Simulation summary

* W diffusion along the coincidence interface of Mo(110) with Si-terminated 3C-SiC(111), commensurate 6:5 interface supercell, rotated 19.5°, SiC strained 2.3%/0.2%: r2SCAN meta-GGA (remark: this method missed its lab check; an idealized interface) energy of substitutional W relative to the lowest-energy W configuration there 0.00 eV, E(W_Mo + V_Mo pair) − E(most stable W state there) 1.06 eV, relative energy of the W interstitial or interstitialcy, referenced to the most stable W state there 2.00 eV
* Si vacancy near the interface of SiO2 on Si(001) under 1.5% biaxial tension, 2.1 Å into Si from interface 1, 4-fold Si-coordinated site: r2SCAN meta-GGA (remark: one site in one model; shallow levels aren't counted; the defect moves or rebonds away from this site; includes a wider rearrangement of the stack; its rebonding leaves an atom further out short of a bond) equilibrium trap charge state with E_F at E_v of Si 0.00 e, stable charge state with the Fermi level at the conduction band minimum of Si -1 e
* subsurface interstitial S under the Si-terminated C49-TiSi2(021) surface, axes a < c < b, 1.2 S atoms/nm², most stable site up to 2.37 Å deep: rev-vdW-DF2 (remark: the real surface would probably be partly covered by its own adatoms; a host atom moved far off its site; metastable, as a structure with a displaced host atom lies over 1 eV lower) maximum host-atom displacement 1.23 Å, strain energy in the host matrix 3.86 eV
* zinc-blende ZnSe [F-43m], H at an interstitial site next to a Se vacancy (H_i–V_Se), charge -1, C2v symmetry, local vibrational mode: the 3rd highest of 3, a bend or wag of H across its bonds to Zn and Zn: PBEsol at r2SCAN's lattice (remark: the cell may be too small) harmonic wavenumber for a supercell of 64 lattice sites with single-k-point sampling 543 cm^-1
* diamond cubic Si, substitutional Tc (Tc_Si), total magnetic moment 1 μB for q = 0 and 0 μB for q = -1: HSE06 hybrid DFT (remark: such energies were too low in their lab check) vertical luminescence energy for conduction-band electron capture, initial defect charge 0 0.60 eV, vertical optical ionization energy, electron to the conduction band, initial charge state -1 0.73 eV, vertical luminescence energy for valence-band hole capture, initial defect charge -1 0.41 eV, vertical excitation energy from the VBM to the defect level, initial charge state 0 0.54 eV
* gaseous NbOBr2, name: dibromooxoniobium: binary-encounter-Bethe (BEB) theory on G0W0 levels//ωB97X-D3(BJ) (remark: not checked against measurements) total electron-impact ionization cross section at 10 eV 0.0672 Å², total electron-impact ionization cross section at 12 eV 0.491 Å², total electron-impact ionization cross section at 15 eV 2.76 Å², total electron-impact ionization cross section at 20 eV 6.35 Å², total electron-impact ionization cross section at 30 eV 10.7 Å², total electron-impact ionization cross section at 50 eV 13.7 Å²
* PtSSe/PtS2 heterobilayer (PtSSe on top, ordered S-Pt-Se from the bottom) under interlayer sliding from AbC AbC to AbC BcA stacking, stacking written from the bottom layer up, anion sites capitalized, lattice mismatch fully accommodated by strain: rev-vdW-DF2 (remark: not checked against measurements) lattice constant 3.585 Å, electrostatic potential step change (top − bottom, in vacuum) 20.1 mV, switchable P_2D (half the absolute change in vertical dipole per area) 0.089 pC/m
* HfSiO4 [I41/amd], La on Hf's site next to Y on Hf's site, charge 0, spin 1, about C1 symmetry, nucleus: Si with 4 O at 1.60 to 1.62 Å, 6.25 Å from the atom with the most spin: DD-PBE0 on HSE06 geometries (remark: the defect's images may have set the spin's place; the isotropic part lacks core polarization) isotropic hyperfine constant a(²⁹Si) 15.8 MHz, ²⁹Si anisotropic HFCC A_aniso (A∥ = A_iso + 2A_aniso) -0.17 MHz
* α-Al2O3(0001) surface without adsorbates, gain peak (mostly the antisymmetric deformation of CH3 bonded to N; the higher in wavenumber of 2 such) in the infrared difference spectrum (after less before, reacting groups only, field normal to the surface, 20 cm-1 line width) of the step SiMe2(NMe2)2 → SiMe2(NMe2)* + NMe2*, lateral cell size 1.4 nm²: r2SCAN+rVV10 (remark: not checked against measurements; other bonds also changed, which the equation doesn't show; the product may have lower forms) increase in I_IR per cell, reported as one line of the same peak amplitude 18 km/mol
* cyclo[C(CHCH3)CHCHCHCH] adsorbed on Rh(100): rev-vdW-DF2 (remark: this method missed its lab check) adsorption energy E_ads (negative = bound) -4.02 eV, formation energy ΔE_f with respect to gaseous CH4 and H2 4.25 eV
* HfO2(001) (monoclinic, clean surface), C atom (bonded to O and Co, and to O of the surface; one of 2 alike) of intact adsorbed CoCp(CO)2, areal coverage of 0.95 per square nanometer: r2SCAN ΔSCF on r2SCAN+rVV10 geometries (remark: not checked against measurements; the surface is metastable, as it has a lower form; a bond of the surface opens) initial-state part of the C 1s shift (relative to C bonded to O and Co in gaseous CoCp(CO)2) 1.62 eV
* adsorbate-free Cu(111), Ti atom (bonded to 4 O, and to Cu of the surface) of intact adsorbed Ti(OMe)4, areal coverage of 1.14 per square nanometer: r2SCAN+rVV10 shortest Ti-O bond distance 1.77 Å, largest bonded Ti–O distance 1.86 Å, interatomic distance of the Ti-Cu bond (adsorbate to substrate) 3.17 Å, vertical offset Δz from the highest non-H atom of the pre-adsorption surface 2.8 Å
* α-cristobalite SiO2(101) with 2.4 OSiMe3 and 2.4 OH per nm², N atom (in a molecule with no bond to the surface; bonded to 2 H and C; accepting an H bond from O, donating 2 H bonds to O) of intact adsorbed (3-aminopropyl)triethoxysilane, coverage 0.61 per nm²: r2SCAN ΔSCF on r2SCAN+rVV10 geometries (remark: its lab check passed, but had no case like this; one of several forms of this termination) binding energy E_b of the nitrogen 1s level with respect to the vacuum level of the surface without adsorbates (calibrated to one measured line) 403.92 eV
* bare Mo(110), N atom (bonded to C and Ta, and to Mo of the surface) of intact adsorbed Ta(NtBu)(NEt2)3, coverage 0.65 per nm²: r2SCAN ΔSCF on r2SCAN+rVV10 geometries (remark: its lab check passed, but had no case like this) N 1s binding energy (referenced to the Fermi level, calibrated to one measured line) 396.87 eV
* amorphous In-Ga-Zn oxide (In:Ga:Zn = 1:4:1), Ga atom (bonded to 4 O; to 5 O without the defect; 3.47 Å from the defect) at interstitial H (charge -1; as a hydroxyl; nearest metals Ga at 2.4 Å, Ga at 2.6 Å, Zn at 2.7 Å, Ga at 2.8 Å and In at 3.0 Å): LAK on r2SCAN geometries (remark: such values missed their lab check; a learned potential made the glass; it may ionize in a larger cell; metals trap two of the electrons, and in HSE06 such forms are almost never as stable as charge +1) C_Q (e²qQ/h) of ⁷¹Ga 22.5 MHz
* aqueous H2O2/NH3 oxidation of the edge SiH(OH)-Si bond on an H-terminated Si10 cage representing Si(100), multi-step oxidation pathway, 3 extra explicit waters, 1 mol L⁻¹ pre-associated etchant: ωB97M-V/SMD//B3LYP-D4 (remark: this method missed its lab check) gas-phase electronic contribution to the activation free energy at 25 °C -15.3 kJ mol⁻¹, implicit solvation term in ΔG‡ (25 °C) -11.2 kJ mol⁻¹, ΔZPE‡ at 25 °C 13.2 kJ mol⁻¹, thermal enthalpy contribution to ΔG‡ at 25 °C -2.5 kJ mol⁻¹, entropy correction (-TΔS) to the Gibbs activation energy at 25 °C 63.7 kJ mol⁻¹
* MgZnO2 [Pmc21], C on O's site, an ordered alloy, on the 2a site with 2 Mg + 2 Zn neighbours at a mean 1.98 Å: DD-RSH-CAM C–O nearest-neighbour bond length for charge +2 1.27 Å, off-centre displacement of the C atom at charge +2 2.40 Å, C–Zn nearest-neighbour bond length for charge 0 2.02 Å, off-centre displacement of the C atom at charge 0 0.15 Å, C–Zn nearest-neighbour bond length for charge -1 1.97 Å, off-centre displacement of the C atom at charge -1 0.10 Å
* H_i in a-In-Ti-O (In:Ti = 5:1), q = -1, H–Ti = 1.86 Å, nearest O at 2.38 Å from H: r2SCAN meta-GGA (remark: a learned potential made the glass; this method's wavenumbers just missed their lab check) wavenumber of the stiffest harmonic H mode 1228 cm^-1, net charge on H by Bader partitioning -0.52 e
* solid BeCl2, framework structure, space group I41/acd, 16 formula units per primitive cell: rev-vdW-DF2 ρ_calc 2.137 g/cm3, lattice constant a 10.474 Å, lattice constant c 18.107 Å, lowest optical phonon frequency at Γ 48 cm^-1
* interstitial iron near the interface between Si4O5N2 and Si(001), 0.2 Å into the Si from interface 2, bonded to 1 N + 4 Si at charge +2, bonded to 1 N + 5 Si at charge -1: HSE06 hybrid DFT (remark: one site in one model; includes a wider rearrangement of the stack; not converged with the cell's size) effective correlation energy U_eff at charge state +1 2.19 eV, effective correlation energy U_eff at charge state 0 0.83 eV
* Si0.75Ge0.25(001) channel strained to Si with HfO2/SiO2 as gate dielectric, Si atom (bonded to 1 H at 1.48 Å, 2 Si at 2.33 Å and 1 Ge at 2.38 Å; bonded to the added H; 1.6 Å into the Si0.75Ge0.25 from the Si0.75Ge0.25/SiO2 interface at the channel's upper face) at a Si vacancy with added 3 H (charge +1; 2.9 Å into the Si0.75Ge0.25 from the Si0.75Ge0.25/SiO2 interface at the channel's upper face) in a stack: PBEsol ΔSCF on HSE06 geometries (remark: atoms' shifts narrowly missed their lab check; one small model of the interface; the alloy is an ordered stand-in; the frozen core made Si's shifts 12% too large in test molecules) Si 2p XPS chemical shift relative to the average binding energy inside defect-free Si0.75Ge0.25 -0.09 eV, Si 2p core-level shift in the initial-state approximation, relative to the average for atoms inside the Si0.75Ge0.25 in the absence of the defect -0.22 eV, Si 2p final-state shift vs. the average peak position in the interior of the pristine Si0.75Ge0.25 0.13 eV
* zinc-blende SiGe [F-43m], vanadium (V, which isn't a vacancy) on Si's site, an ordered alloy, charge -1, spin 1, about Td symmetry: PBEsol on HSE06 geometries total spin population on the Ge atoms -0.03 electrons, total spin population on the Si atoms 0.02 electrons, total spin population on the V atoms 2.02 electrons
* amorphous InZnO_x (In/Zn = 1/2), Zn atom (bonded to 4 O; 2.92 Å from the defect) at an O vacancy (charge 0; the missing O was bonded to 2 In and 2 Zn; nearest metals In at 1.5 Å, Zn at 1.9 Å, Zn at 2.4 Å, In at 2.5 Å and Zn at 2.9 Å): r2SCAN meta-GGA (remark: such values missed their lab check; a learned potential made the glass; includes a lasting rearrangement of the glass) C_Q (e²qQ/h) of ⁶⁷Zn 20.8 MHz, asymmetry parameter η of the electric field gradient tensor 0.47
* vitreous Si4O5N2, reaction Si-O + HCl → Si-Cl + H-O of one molecule with one Si-O bond, one bond chosen as representative, 1.61 Å long, coordination 2 O + 2 N at the attacked Si and 2 Si at the leaving O, angle at that O 167°: r2SCAN+rVV10 (remark: a learned potential made the glass) ΔZPE of the pre-reaction complex (vs. free molecule + bare glass) 0.07 eV, zero-point energy correction to the reaction energy (relative to the free gas and the empty glass) 0.15 eV
* bilayer of GaSe-type GaInSe2 (Se-Ga-In-Se from the bottom) on SnSe2 in AbC BaaB stacking, stacking written from the bottom layer up, anion sites capitalized, lattice mismatch fully accommodated by strain: HSE06-D3(BJ) on r2SCAN+rVV10 geometries (remark: not checked against measurements) ΔV (top vacuum − bottom vacuum) -278.1 mV
* near-interface interstitial H atom in the pseudomorphic In0.5Ga0.5As-on-InP(001) stack, 1.1 Å into InP from interface 1, bonded to 1 P in charge state +1 and to 2 In in charge state -1: HSE06 hybrid DFT (remark: one site in one model; one charge is only metastable; its depth differs with its charge; this method missed its lab check) defect transition level (+1/-1) above E_V of InP 1.27 eV, E_C − E_t (+1/-1, InP) 0.05 eV
* gas–solid reaction W(CH3)6(g) + NH3(g) -> W(s) + HCN(g) + 5 CH4(g): ωB97M-V with measured sublimation enthalpies (remark: this method missed its lab check) ΔH_rxn(298 K) -4.81 eV
* GeTe [R3m], polar rhombohedral structure, in tension along [10-1-1], other stresses relaxed: GGA-PBEsol (remark: the same calculation in r2SCAN missed its lab check; the functionals may not fail in the same way) ideal tensile strength (ITS, first local maximum in true stress) 3.44 GPa
* HfZrO4 [Pc], La on Zr's site next to Y on Hf's site, polar orthorhombic phase, Hf and Zr in alternate (001) planes, charge -1, spin 1/2, about C1 symmetry, nucleus: O with 1 Hf at 2.06 Å, 1 O at 2.08 Å, 1 Zr at 2.13 Å and 1 La at 2.33 Å, with the most spin: HSE06 hybrid DFT (remark: this charge is never the stable one) spin-up minus spin-down p occupation in the atom's PAW sphere 0.459 electrons
* AlAs [F-43m], under equibiaxial tensile strain in the (111) plane, relaxed along the normal: r2SCAN meta-GGA frequency of the softest non-translational phonon mode in a small supercell under 16% biaxial strain (negative values denote imaginary modes) 2.65 THz
* IrO2 [P4_2/mnm], boron trapped by the oxygen vacancy, B coordinated to 3 O, host Ir in off-lattice positions: PBEsol on rescaled r2SCAN geometries (remark: not checked against measurements) interstitial B–vacancy binding energy without zero-point correction (positive = attractive) 0.95 eV, B–vacancy binding energy (relative to interstitial B, positive for attraction, with r2SCAN ZPE correction) 0.97 eV
* reaction Ru(chd)(CO)2* → Ru(CO)2* + chd* on Al/Ru-terminated RuAl(110), chd: 1,3-cyclohexadiene: RPBE//rev-vdW-DF2 (remark: this method puts whole depositions too far uphill) energy of reaction with all species adsorbed separately 0.28 eV